Al₃O₃N with an amorphous structure, reaction Al-O + HBr → Al-Br + H-O of one molecule with one Al-O bond, at one 1.84 Å bond picked as typical, with the attacked Al bonded to 4 O and 1 N, and the leaving O to 3 Al at angles of 95° and 122° to the bond, in the product by r2SCAN+rVV10 (remark: a learned potential made the glass; other bonds change too; the attacked bond doesn't fully break) -> q_Bader(attacked Al) 2.49 e, Bader charge of the leaving oxygen -1.53 e, atoms-in-molecules (AIM) net charge of the molecule's bromine -0.80 e, Bader charge q(H) of the transferred atom 0.64 e
amorphous LaAlO3, reaction Al-O + NH3 → Al-NH2 + H-O of one molecule with one Al-O bond, at one 1.76 Å bond picked as typical, with the attacked Al bonded to 4 O, and the leaving O to 2 Al and 1 La at angles of 120° and 134° to the bond, at the transition state by r2SCAN+rVV10 (remark: a learned potential made the glass; other bonds change too; the attacked bond doesn't fully break) -> q_Bader(attacked Al) 2.47 e, Bader charge of the leaving oxygen -1.54 e, atoms-in-molecules (AIM) net charge of the molecule's nitrogen -1.58 e, Bader charge q(H) of the transferred atom 0.54 e
HfAl₂O₅ with an amorphous structure, reaction Al-O + H2 → Al-H + H-O of one molecule with one Al-O bond, saddle-point configuration, one Al–O bond (1.8 Å) picked for low saddle-point energy, attacked Al bound to 4 O, leaving O shared by 3 Al, angles of 120° and 131° with this bond by r2SCAN+rVV10 (remark: a learned potential made the glass; other bonds change too) -> q_Bader(attacked Al) 2.49 e, Bader charge of the leaving oxygen -1.56 e, Bader charge on the attacking H atom of the molecule -0.46 e, Bader charge q(H) of the transferred atom 0.35 e